DFT results

gas-phase reaction Ru(OH)Cl3 + H2O → Ru(OH)2Cl2 + HCl | transition-state theory with Eckart tunneling on ωB97M-V//ωB97X-D3(BJ) (remark: this method missed its lab check on rates) | high-pressure-limit log₁₀(reaction efficiency per collision) at 100 °C -5.1 | high-pressure-limit log₁₀(reaction efficiency per collision) at 200 °C -5.0 | high-pressure-limit log₁₀(reaction efficiency per collision) at 300 °C -4.9 | high-pressure-limit log₁₀(reaction efficiency per collision) at 400 °C -4.8
the gas-phase oxidative addition TaHCp2 + N2H4 → TaH(NH2)2Cp2 | transition-state theory with Eckart tunneling on ωB97M-V//ωB97X-D3(BJ) (remark: this method missed its lab check on rates; needs a change of spin, so may be far slower; may be far slower at low pressure; a path in another spin may be far faster; strong spin-orbit coupling is left out) | log_10 P_rxn per collision (triplet PES, T = 100 °C, high-pressure limit) -23.8 | log_10 P_rxn per collision (triplet PES, T = 200 °C, high-pressure limit) -21.2 | log_10 P_rxn per collision (triplet PES, T = 300 °C, high-pressure limit) -18.7 | log_10 P_rxn per collision (triplet PES, T = 400 °C, high-pressure limit) -16.7
vapor-phase conversion of Ru(CH2CHCH2)2 into Ru(CH2CHCH2)2(SiH3)2 via Si2H6 oxidative addition | transition-state theory with Eckart tunneling on ωB97M-V//ωB97X-D3(BJ) (remark: this method missed its lab check on rates; in ωB97M-V at 300 °C it's limited by collisions, so only an upper bound; overstated, as the saddle lies below the reactants; may be far slower at low pressure) | high-pressure-limit log₁₀(reaction efficiency per collision) at 100 °C 0.0 | high-pressure-limit log₁₀(reaction efficiency per collision) at 200 °C 0.0 | high-pressure-limit log₁₀(reaction efficiency per collision) at 300 °C 0.0 | high-pressure-limit log₁₀(reaction efficiency per collision) at 400 °C 0.0
gas-phase CH3CH2I oxidative addition to Rh(Me-amd)(CO)2 (product Rh(Me-amd)(C2H5)I(CO)2), Me-amd: N,N'-dimethylacetamidinate | transition-state theory with Eckart tunneling on ωB97M-V//ωB97X-D3(BJ) (remark: this method missed its lab check on rates; may be far slower at low pressure; backside and radical paths weren't searched) | high-pressure-limit log₁₀(reaction efficiency per collision) at 100 °C -29.0 | high-pressure-limit log₁₀(reaction efficiency per collision) at 200 °C -24.1 | high-pressure-limit log₁₀(reaction efficiency per collision) at 300 °C -21.0 | high-pressure-limit log₁₀(reaction efficiency per collision) at 400 °C -18.7
gas-phase reaction Hf(CH3O)(MeCp)2(CH3) + cyclo[CH2SiH2CH2SiH2] → Hf(CH2SiH2CH2SiH2(cyclo[CHCHCHCHC(CH3)]))(CH3O)(MeCp)(CH3), second reactant: a molecular model of a carbosilane ring of two Si; surface modeled: a low-k organosilicate | transition-state theory with Eckart tunneling on ωB97M-V//ωB97X-D3(BJ) (remark: not checked against measurements; another of the model's groups binds in the highest saddle, which may lie too low) | high-pressure-limit log₁₀(reaction efficiency per collision) at 100 °C -35.3 | high-pressure-limit log₁₀(reaction efficiency per collision) at 200 °C -29.3 | high-pressure-limit log₁₀(reaction efficiency per collision) at 300 °C -25.3 | high-pressure-limit log₁₀(reaction efficiency per collision) at 400 °C -22.5
formation of MoO2F and SiCl3F from MoO2F2 and SiCl3 via gas-phase abstraction | transition-state theory with Eckart tunneling on ωB97M-V//ωB97X-D3(BJ) (remark: not checked against measurements; overstated, as the saddle lies below the reactants) | high-pressure-limit log₁₀(reaction efficiency per collision) at 100 °C -6.2 | high-pressure-limit log₁₀(reaction efficiency per collision) at 200 °C -6.2 | high-pressure-limit log₁₀(reaction efficiency per collision) at 300 °C -6.1 | high-pressure-limit log₁₀(reaction efficiency per collision) at 400 °C -6.0
gas-phase protolysis TiCp(OH)Cl2 + H2O → TiCp(OH)2Cl + HCl | transition-state theory with Eckart tunneling on ωB97M-V//ωB97X-D3(BJ) (remark: this method missed its lab check on rates) | high-pressure-limit log₁₀(reaction efficiency per collision) at 100 °C -9.7 | high-pressure-limit log₁₀(reaction efficiency per collision) at 200 °C -8.8 | high-pressure-limit log₁₀(reaction efficiency per collision) at 300 °C -8.2 | high-pressure-limit log₁₀(reaction efficiency per collision) at 400 °C -7.8
protolytic cleavage of a ligand from RhF6 by CH3C(O)OH yielding Rh(CH3C(O)O)F5 and HF in the gas phase | transition-state theory with Eckart tunneling on ωB97M-V//ωB97X-D3(BJ) (remark: this method missed its lab check on rates; overstated, as the saddle lies below the reactants) | high-pressure-limit log₁₀(reaction efficiency per collision) at 100 °C 0.0 | high-pressure-limit log₁₀(reaction efficiency per collision) at 200 °C -0.2 | high-pressure-limit log₁₀(reaction efficiency per collision) at 300 °C -0.5 | high-pressure-limit log₁₀(reaction efficiency per collision) at 400 °C -0.8